DFT results

Ca2Ti2S3O3 (Fmm2)
functional: hybrid DFT (HSE06)
remark: doubtful: it includes the strain energy of another functional's geometry
formation enthalpy: -2.43 eV/atom

Mg2LaNi (Cmcm)
functional: DFT (r2SCAN)
formation enthalpy: -0.23 eV/atom

Ca2NdRuO6 (Fm-3m)
functional: DFT (r2SCAN)
remark: doubtful: the cell isn't fully relaxed
formation enthalpy: -2.37 eV/atom

Mg3Be2Se4Te (Imm2)
functional: PET-OMAD-S (machine-learned potential)
formation enthalpy: -0.90 eV/atom

Mn2FeCoP4 (I-4)
functional: DFT-PBEsol
formation enthalpy: -0.05 eV/atom

BaY2N2 (I4/mmm)
functional: SCAN
remark: doubtful: it includes the strain energy of another functional's geometry
formation enthalpy: -1.28 eV/atom

HfCo2P2 (I4/mmm)
functional: optPBE-vdW
formation enthalpy: -0.79 eV/atom

Pb3Si (Pmma)
functional: DFT-PBEsol
formation enthalpy: 0.41 eV/atom

Ta3C (Cmcm)
functional: mBEEF
remark: doubtful: it includes the strain energy of another functional's geometry
formation enthalpy: -0.07 eV/atom

MnCo2Pt9 (P4/mmm)
functional: AM05
remark: doubtful: it includes the strain energy of another functional's geometry
formation enthalpy: -0.12 eV/atom

ZrNH (P4222)
functional: DFT (r2SCAN)
formation enthalpy: -1.09 eV/atom

Ni3CuAl2 (P3m1)
functional: DFT-PBEsol
formation enthalpy: -0.19 eV/atom

Ag2BiAlSe4 (C2/m)
functional: PET-OMat-S (machine-learned potential)
formation enthalpy: -0.34 eV/atom

BeSiP2 (Amm2)
functional: DFT-PBEsol
formation enthalpy: -0.30 eV/atom

Ti2Ni3 (Cmcm)
functional: AM05
remark: doubtful: it includes the strain energy of another functional's geometry
formation enthalpy: -0.44 eV/atom

MgSbTe2I (C2/m)
functional: DFT-PBEsol
formation enthalpy: -0.57 eV/atom

Hf2NbGe2 (P4/mbm)
functional: r2SCAN+SOC
formation enthalpy: -0.75 eV/atom

Ga2Al4N3As3 (P3m1)
functional: hybrid DFT (HSE06)
remark: doubtful: it includes the strain energy of another functional's geometry
formation enthalpy: -0.43 eV/atom

Ba2SnAsBi (Cmc21)
functional: MACE-MPA-0 (machine-learned potential)
formation enthalpy: -0.77 eV/atom

MnFeCo2Pd4 (Pmm2)
functional: SevenNet-0 (machine-learned potential)
formation enthalpy: -0.05 eV/atom

Ti3CrCN (Amm2)
functional: MACE-MPA-0 (machine-learned potential)
formation enthalpy: -0.86 eV/atom

Hg2CdTe3 (P-3m1)
functional: hybrid DFT (HSE06)
formation enthalpy: -0.16 eV/atom

In5Ga2BN8 (P3m1)
functional: DFT (LDA)
remark: doubtful: it includes the strain energy of another functional's geometry
formation enthalpy: -0.40 eV/atom

Lu2SbO2 (I4/mmm)
functional: MS-B86bl
formation enthalpy: -2.56 eV/atom

Ni8AuPdSn2 (P3m1)
functional: DFT (r2SCAN)
remark: doubtful: it includes the strain energy of another functional's geometry
formation enthalpy: -0.01 eV/atom

YbRuIn2 (Cmcm)
functional: hybrid DFT (HSE06)
remark: doubtful: it includes the strain energy of another functional's geometry
formation enthalpy: -0.26 eV/atom

ScInSi2 (P-3m1)
functional: DFT-PBEsol
formation enthalpy: -0.23 eV/atom

Lu2Ni8ZnAu (P-4m2)
functional: DFT-PBEsol
formation enthalpy: -0.41 eV/atom

Ti3Pb (I4/mmm)
functional: RPA@r2SCAN
formation enthalpy: -0.11 eV/atom

NaCu3S2 (R-3m)
functional: DFT (r2SCAN)
formation enthalpy: -0.38 eV/atom

Cd5BeS3Se3 (P3m1)
functional: DFT-PBEsol
formation enthalpy: -0.58 eV/atom

ZrTaNi2Si4 (P4mm)
functional: revTPSS
remark: doubtful: it includes the strain energy of another functional's geometry
formation enthalpy: -0.69 eV/atom